Q: What does HSE06 give for a neutral Sb vacancy (next to 4 Ga) in InGa5As3Sb3 in Pm (24-atom cell)?
A: The theoretical energy gap between occupied and unoccupied states is 0.000 eV.

Q: What does HSE06+D3(BJ) give for I-site Se (Se_I) in InTeI in C2/m (substituted fraction x = 1/12)?
A: The theoretical energy gap between occupied and unoccupied states is 1.021 eV, the net magnetic moment of the simulation cell (spin only) is 1 μB and the maximum spin magnetic moment on a single atom is 0.584 μB.

Q: What does TPSS give for Li-site Mn (Mn_Li) (site 2 of 2) in defect antifluorite Li6CoO4 (8.33% Mn doping) (remark: doubtful: the moment doesn't fit the electron count, so bands are partly filled on this k-mesh)?
A: The theoretical energy gap between occupied and unoccupied states is 0.000 eV.

Task: estimate the DD-PBE0 result for the neutral Li vacancy (V_Li) in Li6PO5Cl in F-43m (52-atom supercell).
Answer: theoretical energy gap between occupied and unoccupied states 4.627 eV, net magnetic moment of the simulation cell (spin only) 1 μB and maximum spin magnetic moment on a single atom 0.850 μB

Task: estimate the DD-r2SCANH result for the neutral Se vacancy (V_Se) in Rb3TaS2Se2 in Fmm2 (32-atom supercell).
Answer: theoretical energy gap between occupied and unoccupied states 2.398 eV

Task: estimate the TASK result for Au-site Zn (Zn_Au) in Cs3Au2I in P4/mmm (25% Zn doping).
Answer: theoretical energy gap between occupied and unoccupied states 0.000 eV

Task: estimate the PBEsol result for Pb8S5Se3 in Pmm2.
Answer: theoretical energy gap between occupied and unoccupied states 0.146 eV and theoretical widest band gap in the vicinity of the Fermi level 0.349 eV

Task: estimate the HISS+SOC result for hexagonal GeSb4Te7 in P-3m1.
Answer: theoretical energy gap between occupied and unoccupied states 0.018 eV

Q: What does vdW-DF3-opt2 give for MgHg2Zn2Te5 in R3m?
A: The theoretical energy gap between occupied and unoccupied states is 0.129 eV.

Task: estimate the r2SCAN+D3(BJ)-ATM result for In5As2Sb3 in Cm.
Answer: theoretical energy gap between occupied and unoccupied states 0.000 eV

Q: What does PBEsol give for the neutral S vacancy (V_S) (site 3 of 3) in Ba2UCu2S5 in C2/m (30-atom supercell)?
A: The theoretical energy gap between occupied and unoccupied states is 0.000 eV.

Q: What does TPSSh give for In2Ga4AsSb5 in P3m1?
A: The theoretical energy gap between occupied and unoccupied states is 0.178 eV.

Task: estimate the r2SCAN+SOC result for Al-site In (In_Al) (next to 4 Sb) in GaAl2PSb2 in P3m1 (substituted fraction x = 1/18).
Answer: theoretical energy gap between occupied and unoccupied states 0.000 eV

Q: What does EV93 give for W-site Au (Au_W) in WO3 in P-421m (12.5% Au doping)?
A: The theoretical energy gap between occupied and unoccupied states is 0.000 eV.

Task: estimate the r2SCAN+D4 result for the neutral P vacancy (V_P) (site 2 of 3) in Ga8P3As5 in R3m (48-atom supercell).
Answer: theoretical energy gap between occupied and unoccupied states 0.000 eV

Task: estimate the r2SCAN+rVV10 result for the neutral S vacancy (V_S) (site 1 of 5) in Hf4S5Te3 in Pm (24-atom supercell).
Answer: theoretical energy gap between occupied and unoccupied states 0.000 eV

Q: What does r²SCAN give for a neutral Ru interstitial (Ru_i) in SrRuCoO6 in P312 (27-atom supercell)?
A: The theoretical energy gap between occupied and unoccupied states is 0.000 eV.

Q: What does LDA give for Cd5S3Te2 in Cm?
A: The theoretical energy gap between occupied and unoccupied states is 0.036 eV.

Q: What does optB88-vdW give for F substituting for O (site 1 of 3) in Li3MnO4 in Pmn21 (12.5% F)?
A: The theoretical energy gap between occupied and unoccupied states is 1.131 eV.

Q: What does rMS-RPBEl give for Hg13Bi2Se9Te6 in P1 (two dopants in close proximity)?
A: The theoretical energy gap between occupied and unoccupied states is 0.000 eV.

Q: What does HSE06 give for Te-site S (S_Te) in rock-salt SnTe in Fm-3m (6.25% S doping) (remark: doubtful: the cells may differ in a second way, such as a distortion that only some of them made, so their differences needn't come from the stated change)?
A: The theoretical energy gap between occupied and unoccupied states is 0.255 eV.

Q: What does r²SCAN give for a neutral Ga-on-P antisite defect (Ga_P) in GaAl4P4As in I-4 (40-atom supercell)?
A: The theoretical energy gap between occupied and unoccupied states is 0.368 eV.

Task: estimate the rev-vdW-DF2 result for the neutral Mo vacancy (V_Mo) in MoNi3 in Pm-3n (32-atom supercell).
Answer: theoretical energy gap between occupied and unoccupied states 0.000 eV

Q: What does DD-RSH-CAM give for Sc-site Ce (Ce_Sc) in thortveitite-type Sc2Ge2O7 in C2/m (substituted fraction x = 1/6)?
A: The theoretical energy gap between occupied and unoccupied states is 6.385 eV, the net magnetic moment of the simulation cell (spin only) is 1 μB and the maximum spin magnetic moment on a single atom is 0.942 μB.